According to PBEsol on rescaled r2SCAN geometries, H trapped at a vacancy of Si in WSi2 in I4/mmm (remark: not checked against measurements) has a log10 of the vacancies per host atom needed to trap half of the H (100 °C) of -23.2, a log10 of the vacancies per host atom needed to trap half of the H (400 °C) of -13.1 and a log10 of the vacancies per host atom needed to trap half of the H (800 °C) of -8.5.
At the r2SCAN+rVV10 on rescaled r2SCAN geometries level, H trapped at a vacancy of Nb in NbSi$_2$ in P6$_2$22, no. 180 (remark: not checked against measurements) shows a log10 of the vacancies per host atom needed to trap half of the H (100 °C) of -7.8, a log10 of the vacancies per host atom needed to trap half of the H (400 °C) of -4.7 and a log10 of the vacancies per host atom needed to trap half of the H (800 °C) of -3.3.